First-principles data

r²SCAN+rVV10 run on Ag8AuHg16In7Se32 (P1), (001) surface finished: surface energy σ = 0.4 J m-2
DFT-PBEsol run on SiTi8 (C2/m), (31-1) surface finished: surface energy σ = 2.2 J m-2
DFT-r2SCAN run on CInZr3 (Pm-3m), (100) surface finished: surface energy σ = 1.7 J m-2
DFT-r2SCAN run on Cd2CuGaTe4 (I-42m), (001) surface finished: surface energy σ = 0.4 J m-2
r²SCAN+rVV10 run on Nb2C (Pnma), (102) surface finished: surface energy σ = 3.5 J m-2
r²SCAN+rVV10 run on InSnBi (Pnma), (203) surface finished: surface energy σ = 0.4 J m-2
DFT-r2SCAN run on DyPt3Si2 (Imma), (211) surface finished: surface energy σ = 1.2 J m-2
DFT-r2SCAN run on DyLi3Pd8Sn4 (Pm-3m), (111) surface finished: surface energy σ = 1.0 J m-2
DFT-r2SCAN run on ScC (scandium monocarbide) (Pnma), (210) surface finished: surface energy σ = 1.7 J m-2
DFT-r2SCAN run on CuIrLa (Imma), (013) surface finished: surface energy σ = 1.1 J m-2
r²SCAN+rVV10 run on Cu2GeHgS2Te2 (C2), (100) surface finished: surface energy σ = 0.4 J m-2
r²SCAN+rVV10 run on Hf3Zn3O (Fd-3m), (110) surface finished: surface energy σ = 2.0 J m-2
r²SCAN+rVV10 run on KBa8Ag7Te8F8 (I-4m2), (101) surface finished: surface energy σ = 0.5 J m-2
DFT-r2SCAN run on OsTcTi2 (Fm-3m), (110) surface finished: surface energy σ = 2.9 J m-2
r²SCAN+rVV10 run on SnTe5 (P-3m1), (01-11) surface finished: surface energy σ = 0.4 J m-2
DFT-r2SCAN run on Al2AuCuO4 (P-6m2), (11-20) surface finished: surface energy σ = 1.5 J m-2